First-principles data

[r2SCAN] As dangling bond with one As, one Ga and one In back-bond near the Al2O3/As-terminated In0.5Ga0.5As(001) interface, 1.4 Å into the In0.5Ga0.5As from interface 2, the lower As-terminated (001) face of In0.5Ga0.5As against Al2O3, total charge 0, reaction: As-H → bare As + H in a nearby bond (remark: one path at one site in one model; the bonds that change differ from those named; not checked against measurements): energy of the transition state relative to the neutral passivated site alone = 0.86 eV, energy of the final state relative to the neutral passivated site alone = -0.49 eV
[RPBE] an N dangling bond (backed by two Si) near the interface of Si3N4 on the polar faces of GaN, 3.3 Å into the amorphous Si3N4 from interface 2, the N face, (000-1), of GaN against Si3N4, total charge 0, reaction: N-H → bare N + H on a nearby anion (remark: one path at one site in one model; not checked against measurements): energy of the transition state relative to the neutral passivated site alone = 1.93 eV, energy of the final state relative to the neutral passivated site alone = 1.57 eV